Computed values

[r²SCAN+rVV10] a shorted capacitor of polar (Pca21) ZrO2 (001) between O-ended RuO2(100) electrodes, 8 cation planes thick, rutile RuO2 strained to fit the film, abrupt single-domain model, polarization counted from cubic fluorite, polarized from bottom to top, with one O moved from the film's outermost layer into the electrode at the bottom interface, one per 80 Å², neutral cell, planes counted from the interface that the polarization points away from (remark: not checked against measurements; an electrode reconstructed; the film's middle turned into the tetragonal phase): average Bader charge of the cations in cation plane 7 = 2.67 e, average Bader charge of the cations in cation plane 8 = 2.63 e
[r²SCAN ΔSCF on r²SCAN+rVV10 geometries] monoclinic ZrO2(-111) hydroxylated to 4.5 bridged OH groups/nm², C atom (bonded to 2 C and F, and to Zr of the surface) of intact adsorbed hexafluorobutadiene, at a coverage of 0.75/nm² (remark: not checked against measurements): C 1s binding energy shift with respect to C bonded to 2 C and F in the free C4F6 molecule = -3.65 eV, initial-state part of the C 1s shift (relative to C bonded to 2 C and F in gaseous C4F6) = -1.97 eV, final-state (screening) part of the C 1s shift (relative to C bonded to 2 C and F in gaseous C4F6) = -1.68 eV
[r2SCAN] Ru [P6_3/mmc], interstitial O paired with Ti substituting for Ru, 96-site supercell, pair separation 2.74 Å, 3 common host neighbors, O coordinated by 4 Ru (remark: not checked against measurements; may not be converged with the k-mesh): binding energy (positive for attraction) = 0.050 eV
[HSE06-D3(BJ)//r²SCAN+rVV10] otherwise clean Ge(001)-2×1, reaction Al(CH3)2* → AlCH3* + CH3* (decomposition of an adsorbed fragment; the group's CH3 moves to a surface Ge atom that is three or more bonds from its site, and its Al atom bonds to a surface Ge atom that is bonded to its site) at neighbouring atoms of two dimers in one row (Ge-Al(CH3)2 and Ge-CH3), 2.56 nm² cell (remark: not checked against measurements; the initial surface has a lower form; the surface rearranged as it relaxed): E_rxn to the product, at the best site located = -0.52 eV
[rev-vdW-DF2] Rh(C2H4)2(acac) adsorbate on Rh(111) in the presence of 7.6 pre-adsorbed O atoms per nm², 1.57 nm² cell, acac: acetylacetonate (remark: this method missed its lab check on clean surfaces; it may split as it lands; the layer has a lower arrangement that the search missed; it binds differently on the clean surface): ΔE_ads relative to the clean surface (positive = weaker adsorption) = 0.90 eV
[r²SCAN ΔSCF on r²SCAN+rVV10 geometries] Ta(110) (clean surface), surface Ta atom (bonded to H and 10 Ta; level with the adsorbate-free surface's top heavy atom; one of 2 alike) beside reacted GaEt3 (split into C2H5Ga (on Ta), C2H5 (on Ta), C2H4 (on Ta) and H (on Ta)), at a coverage of 0.81/nm² (remark: its lab check passed, but had no case like this; other products may be lower): Ta 4f7/2 core-level binding energy (CLBE, Fermi-level reference, aligned to one measured peak) = 22.01 eV, Ta 4f7/2 BE shift from the substrate signal = 0.45 eV, initial-state contribution to the Ta 4f7/2 core-level shift relative to the substrate peak = 0.55 eV, Ta 4f7/2 XPS shift due to final-state effects, measured from the substrate's own peak = -0.10 eV
[r2SCAN] amorphous Ga-Zn oxide (Ga:Zn = 5:1), O atom (bonded to 3 Ga; to 2 Ga and 1 Zn without the defect; 2.55 Å from the defect) at interstitial H (charge -1; as H on metal; nearest metals Ga at 1.6 Å, Ga at 2.1 Å, Ga at 2.5 Å, Ga at 3.0 Å and Ga at 3.7 Å) (remark: such values missed their lab check; a learned potential made the glass; usually not the lowest form at this charge; includes a lasting rearrangement of the glass): ¹⁷O NMR quadrupolar coupling parameter C_Q = 3.62 MHz, η (EFG) = 0.89
[r²SCAN ΔSCF on r²SCAN+rVV10 geometries] hydroxylated α-cristobalite SiO2(101) (single silanols, 4.9 OH/nm²), N atom (in C6H18N3V; bonded to 2 C and V; one of 3 alike) of the adsorbed product of the step O-H* + V(NMe2)4 → O-V(NMe2)3* + HNMe2, at a coverage of 0.61/nm² (remark: not checked against measurements; the product may have lower forms): EB(N 1s) − EB(N 1s of N bonded to 3 H in gas-phase NH3) = -1.99 eV, initial-state N 1s chemical shift referenced to N bonded to 3 H atoms in the free NH3 molecule = 1.06 eV, final-state term of ΔBE(N 1s) vs. gas-phase NH3 (reference N bonded to 3 H) = -3.05 eV
[HSE06] interstitial O defect in the near-interface region of a SiO2/4H-SiC(11-20) stack, 0.0 Å inside a-SiO2 from interface 1, Si coordination number 3 (q = +2) and 2 (q = -2) (remark: one site in one model; the defect moves or rebonds away from this site; this method missed its lab check): thermodynamic transition level ε(0/-2) relative to the 4H-SiC valence band maximum = 2.73 eV, 0/-2 transition level below the CBM of 4H-SiC = 0.40 eV, thermodynamic charge-state transition energy (0/-2) measured from the valence band top of amorphous SiO2 = 5.14 eV, (0/-2) charge transition level below the CBM of amorphous SiO2 = 2.33 eV
[r2SCAN] a-GaZnO (Ga:Zn = 2:1), O atom (bonded to 2 Ga and 1 Zn; 3.63 Å from the defect) at an O vacancy holding two H (charge +2; as one H on metal and a hydroxyl; the missing O was bonded to 2 Ga and 1 Zn; nearest metals Ga at 1.7 Å, Zn at 2.0 Å, Ga at 2.5 Å, Zn at 2.9 Å and Ga at 3.1 Å) (remark: such values missed their lab check; a learned potential made the glass; includes a lasting rearrangement of the glass): ¹⁷O NMR quadrupolar coupling parameter C_Q = 5.99 MHz, η (EFG) = 0.37
[r²SCAN+rVV10] Si(111) with a single hydrogen atom chemisorbed on each first-layer silicon atom, etch step H2O2(g) → H2O (near the surface, with no covalent bond to it) + O (on a further Si), with the surface's Si-Si parted, and Si-H formed (the first reaction of H2O2 near the Si-Si back bond of (*Si)3Si(OH)), in-plane cell area of 1.15 nm²: ZPE correction to Ea (adsorbed state → TS) = -0.09 eV, ZPE(TS) − ZPE(separated reactants) = -0.02 eV, ΔZPE for reactant adsorption = 0.08 eV, ZPE correction to the reaction energy (separated reactants → product) = 0.04 eV
[PBEsol at r²SCAN's lattice] ZrSiO4 [I41/amd], P on Si's site next to a vacancy of Si, charge -3, Cs symmetry: mean P–O distance (defect P to 4 O neighbours) = 1.546 Å